Computed values

An In atom (with a share of the trapped electrons; neighbours O at 2.15, 2.20, 2.26, 2.37 and 2.51 Å; nearest metal Ga at 2.81 Å; 1.71 Å from the defect) at an O vacancy holding one H (charge -1; as H on metal; the missing O was bonded to 3 In and 1 Zn; nearest metals Ga at 1.7 Å, In at 1.7 Å, In at 2.5 Å, In at 2.9 Å and Zn at 3.2 Å) in a-InGaZnO (In:Ga:Zn = 4:1:1) was studied in HSE06 ΔSCF on r2SCAN geometries (remark: not checked against measurements; a learned potential made the glass; metals trap two of the electrons, and in HSE06 such forms are almost never as stable as charge +1; without the cell's charged background, about 0.2 eV higher per unit of positive charge), where its In 3d XPS binding energy shift vs. the mean over In atoms in the defect-free film equals -0.37 eV.
the gas-phase protolysis CuCl + HCOOH → Cu(HCOO) + HCl was studied in collision-limit rate theory on r2SCAN-D4//ωB97X-D3(BJ) (remark: the same calculation in ωB97M-V missed its lab check on rates; no saddle was found, and the real rate may be far lower; the pair may be trapped as a complex), where its decadic logarithm of an upper limit on the reaction rate constant in cm³ per molecule per second at 100 °C in the high-pressure limit equals -15.9, its decadic logarithm of an upper limit on the reaction rate constant in cm³ per molecule per second at 200 °C in the high-pressure limit equals -14.5, its decadic logarithm of an upper limit on the reaction rate constant in cm³ per molecule per second at 300 °C in the high-pressure limit equals -13.7 and its decadic logarithm of an upper limit on the reaction rate constant in cm³ per molecule per second at 400 °C in the high-pressure limit equals -13.0.